optB88-vdW gives the (110) surface of TaMn (Pm-3m) (12.8 Å film) a vacuum work function of 4.44 eV.

mBEEF predicts that a tetragonal CaTiIr₂Ge(100) slab (I-4m2, no. 119) (6.0 Å film) has a vacuum work function of 3.88 eV.

PBEsol gives the (110) surface of NiAu3 (P4/mmm) (6.1 Å film) a vacuum work function of 5.37 eV.

r²SCAN gives a rhombohedral Ru₂Ir₂CuAl₃(11-20) slab (R-3m, no. 166) (4.2 Å film) a vacuum work function of 4.91 eV.